crystal & method & remark & result \\
\hline
P4_132 Ta3Al2C (110) on top of F-43m BeS (110) & r2SCAN+rVV10 with HSE06 band edges & this method failed a lab check: a barrier's change between two metals on one substrate & n-type Schottky barrier 1.51 eV; p-type Schottky barrier 2.57 eV \\
Gd3Si5 on BeTe(110) & r2SCAN with HSE06 band edges & this method failed a lab check: a barrier's change between two contacts on one III–V crystal; this method failed a lab check: a barrier's change between two nitrides or other such compounds on Si or Ge; 4f levels left out & n-type Schottky barrier 1.53 eV; p-type Schottky barrier 0.883 eV \\
1L-HfS2 supported on NbS2 & r2SCAN+rVV10 with HSE06 band edges & this method failed a lab check: a barrier's change between two contacts, against spectra & n-type Schottky barrier 1.28 eV; p-type Schottky barrier 0.769 eV \\
a-Al0.5B0.5O0.91N0.39/GaN gate stack & r2SCAN with hybrid band edges & a learned potential made the glass; this method failed a lab check: barrier for electrons & ΔEc (Al0.5B0.5O0.91N0.39 relative to GaN) 3.33 eV \\
P4/nmm HfSiS (001) on top of Fm-3m BaSe (100) & r2SCAN+rVV10 with HSE06 band edges & this method failed a lab check: a barrier's change between two metals on one substrate & n-type Schottky barrier 2.17 eV; p-type Schottky barrier 0.499 eV \\
amorphous Al2Ca2O5 on GaN & r2SCAN with hybrid band edges & a learned potential made the glass; this method failed a lab check: barrier for electrons & ΔEc (Al2Ca2O5 relative to GaN) 1.85 eV \\
zircon-type ScPO4 (100)/Ir (001) interface & r2SCAN+rVV10 with HSE06 band edges & - & n-type Schottky barrier 2.84 eV \\
Pm-3m TbZn (100) on top of Fm-3m LiCl (100) & r2SCAN+rVV10 with HSE06 band edges & this method failed a lab check: a barrier's change between two metals on one substrate; 4f levels left out & n-type Schottky barrier 2.28 eV; p-type Schottky barrier 5.62 eV \\
Fm-3m ThN (110) on top of P6_3mc GaN (11-20), coincidence cell 3 & r2SCAN+rVV10 with HSE06 band edges & this method failed a lab check: a barrier's change between two metals on one substrate & n-type Schottky barrier 0.837 eV; p-type Schottky barrier 2.36 eV \\
Fm-3m Pt (100) on top of P4mm BaTiO3 (100) & r2SCAN+rVV10 with HSE06 band edges & this method failed a lab check: a barrier's change between two metals on one substrate & n-type Schottky barrier 0.432 eV; p-type Schottky barrier 2.85 eV \\
Pm-3m ScPt3 (100) on top of F-43m AlSb (100) & r2SCAN+rVV10 with HSE06 band edges & this method failed a lab check: a barrier's change between two metals on one substrate & n-type Schottky barrier 1.31 eV; p-type Schottky barrier 0.245 eV \\
paratellurite-type TeO2 (101)/Ag (001) interface & r2SCAN+rVV10 with HSE06 band edges & - & n-type Schottky barrier 1.32 eV \\
Pm-3m NiAl (110) on top of Pnma SrSnO3 (001) & r2SCAN+rVV10 with HSE06 band edges & this method failed a lab check: a barrier's change between two metals on one substrate & n-type Schottky barrier -0.234 eV; p-type Schottky barrier 3.81 eV \\
CdS (000-1)/Cd interface & r2SCAN with HSE06 band edges & this method failed a lab check: a barrier's change between two contacts on one III–V crystal; this method failed a lab check: a barrier's change between two nitrides or other such compounds on Si or Ge & n-type Schottky barrier 0.434 eV; p-type Schottky barrier 1.73 eV \\
Fm-3m Pt (100) on top of Fm-3m LiF (100) & r2SCAN+rVV10 with HSE06 band edges & this method failed a lab check: a barrier's change between two metals on one substrate & n-type Schottky barrier 7.07 eV; p-type Schottky barrier 4.78 eV \\
P4/mmm BaNb7O9 (001) on top of I4/mcm Ba3TiS5 (001) & r2SCAN+rVV10 with HSE06 band edges & this method failed a lab check: a barrier's change between two metals on one substrate & n-type Schottky barrier 0.365 eV; p-type Schottky barrier 1.84 eV \\
C2/m Ni3Sn4 (001) on top of R-3 In6WO12 (11-20) & r2SCAN+rVV10 with HSE06 band edges & this method failed a lab check: a barrier's change between two metals on one substrate & n-type Schottky barrier 0.670 eV; p-type Schottky barrier 3.05 eV \\
V on ZnTe(110) & r2SCAN with HSE06 band edges & this method failed a lab check: a barrier's change between two contacts on one III–V crystal; this method failed a lab check: a barrier's change between two nitrides or other such compounds on Si or Ge & n-type Schottky barrier 0.795 eV; p-type Schottky barrier 1.16 eV \\
In2AsP (110)/Ni2Ge interface & r2SCAN with HSE06 band edges & this method failed a lab check: a barrier's change between two contacts on one III–V crystal; this method failed a lab check: a barrier's change between two nitrides or other such compounds on Si or Ge & n-type Schottky barrier -0.0148 eV; p-type Schottky barrier 0.766 eV \\
P-3m1 SiTe2(0001) on F-43m ZnS(111)A & r2SCAN+rVV10 with HSE06 band edges & this method failed a lab check: a barrier's change between two metals on one substrate & n-type Schottky barrier 2.92 eV; p-type Schottky barrier 0.482 eV \\
Pm-3m CoAl(100) on Pbca PdS2(001) & r2SCAN+rVV10 with HSE06 band edges & this method failed a lab check: a barrier's change between two metals on one substrate & n-type Schottky barrier 0.286 eV; p-type Schottky barrier 0.620 eV \\
monolayer MoS2 on Tl(0001) & r2SCAN+rVV10 with HSE06 band edges & this method failed a lab check: a barrier's change between two contacts, against spectra & n-type Schottky barrier 0.219 eV; p-type Schottky barrier 1.86 eV \\
P-3m1 Ta2C (0001) on top of F-43m BP (111)A, coincidence cell 3 & r2SCAN+rVV10 with HSE06 band edges & this method failed a lab check: a barrier's change between two metals on one substrate & n-type Schottky barrier 0.379 eV; p-type Schottky barrier 1.57 eV \\
P6_3/mmc Zr2InN (0001) on top of Fm-3m CdF2 (111) & r2SCAN+rVV10 with HSE06 band edges & this method failed a lab check: a barrier's change between two metals on one substrate & n-type Schottky barrier 0.304 eV; p-type Schottky barrier 4.92 eV \\